BEEF-vdW gives TiVTa₂O₈ (Imm2) a N(E) within ~0.4 eV of EF of 0.387 states/eV per atom, a spin polarization near the Fermi level of 86.80 % and a largest on-site spin moment of 2.104 μB.
BLYP gives ordered Mg₀.₈Zn₀.₂Se (R3m) a formation energy per atom of -1.31 eV per atom.
PET-OMAD-S (machine-learned potential) gives stannite Cu₂HgGeS₄ (I4̄2m) (under biaxial strain of +0.5% in the (110) plane) an E_strain of 0.380 meV atom⁻¹ and an avg. in-plane stress (+ = tension) of 0.623 GPa.
HSE gives ordered W₀.₇₅Mo₀.₂₅N (P6̄m2) a N(E) within ~0.2 eV of EF of 0.384 states/eV per atom.
r²SCAN predicts that NaLi₃B₂F₁₀ (C2/m) has a max. Γ phonon freq. (computed cell) of 1096 cm^-1.
HSEsol gives InGaSe3 (Cc) (remark: doubtful) a mh* (harmonic average over directions) of 0.422 m_0.
HSE gives Hf₄AuGaN₂ (P6̄m2) a calculated band gap of 0.00 eV.
DFT-LDA predicts that BaHfF₆ (barium hexafluorohafnate) (R3̄m) (remark: without LO-TO splitting) has a highest Γ-point phonon frequency of 628 cm^-1.
GGA-PBEsol predicts that ScPtCu (Cmcm) has a formation energy per atom of -0.80 eV per atom.
r²SCAN-L gives FeRhF₆ (R3̄) a largest on-site spin moment of 4.050 μB.
DFT-LDA gives InGa2BP4 (Pm) (remark: doubtful: it includes the strain energy of another functional's geometry) a formation energy per atom of -0.15 eV per atom.
r²SCAN gives CsKAuCl (R3m) a direction-averaged optical dielectric constant of 3.036, an orientationally averaged refractive index in the long-wavelength limit of 1.742 and a ne − no of -0.055.
WC predicts that CoNi3Cu2Sn2 (Fmmm) has an atomic volume of 12.8 A^3/atom.
r²SCAN predicts that Be₂Zn₂Se₃Te (R3m) has a formation energy per atom of -0.72 eV per atom.
r²SCAN predicts that ZnO₂ (zinc peroxide) (Pa3̄) (under biaxial strain of -3% in the (001) plane) has a lowest zone-center optical phonon frequency (negative if imaginary) of 116.9 cm^-1, a direction-averaged optical dielectric constant of 3.786 and an orientationally averaged refractive index in the long-wavelength limit of 1.946.
HSE gives ScFe2In (Fm-3m) a magnetic moment per atom of 1.33 μB/atom.
r²SCAN gives LiAg4F5 (I4/m) an atomic volume of 12.7 A^3/atom.
PET-MAD-S 1.6 (machine-learned potential) predicts that NbGa (Cmmm) (remark: doubtful: it relaxed to a cell whose proportions differ from the given one's by over 8%) has a K0 of 122 GPa.
HSE06@PBE predicts that magnesite (MgCO3) (R-3c) (+0.75% biaxial strain in the (0001) plane) has a calculated band gap of 7.21 eV.
r²SCAN+SOC predicts that WMo₂STe₃Se₂ (Cm) ((001) in-plane biaxial strain of +3%, no out-of-plane cell relaxation) has a calculated minimum vertical band gap of 0.944 eV.
r²SCAN gives Pb₄SSe₂Te (P2/m) ((001) in-plane biaxial strain of +1.6%, no out-of-plane cell relaxation) a lowest zone-center optical phonon frequency (negative if imaginary) of -66.42 cm^-1.
GGA-PBEsol predicts that MgBe2SeS2 (Cc) (+2.4% uniaxial strain along [001], other dimensions held) (remark: without LO-TO splitting) has a highest Γ-point phonon frequency of 549 cm^-1.
r²SCAN+rVV10 predicts that HfCoGe₂ (P4/nmm) (under biaxial strain of +3% in the (110) plane) has an atomic volume of 16.2 A^3/atom.
r²SCAN gives MoN (P63/mmc) (-2.4% biaxial strain in the (10-10) plane) (remark: without LO-TO splitting) a highest Γ-point phonon frequency of 651 cm^-1.